Calculated properties

Task: estimate the LDA result for anatase TiO2 with 1 Ga for Ti and 1 P for Ti in 16 formula units (lowest arrangement found, stress-free, space group P1, the ideal anatase cell's axes a ≤ b) (remark: the same calculation in r2SCAN+rVV10 missed its lab check; the cell is polar, so this may be a frozen ferroelectric's response).
Answer: wavenumber of the soft transverse optical phonon polarised along a 253 cm^-1, frequency of the soft mode polarized along b 245 cm^-1, soft-mode frequency ωs in the c direction 326 cm^-1, fractional soft-mode contribution to ε_ion along a 0.16, proportion of the ionic dielectric response along b arising from the soft phonon 0.30 and ratio of the soft-mode dielectric strength to the ionic permittivity along c 0.11